Computed values

With r2SCAN, we obtain for rhombohedral vanadium platinum carbide (V₃PtC) [R3̄m] a reflectivity at 450 nm of 55 %, a reflectivity at 550 nm of 52 %, a reflectivity at 633 nm of 54 % and a reflectivity at 650 nm of 55 %.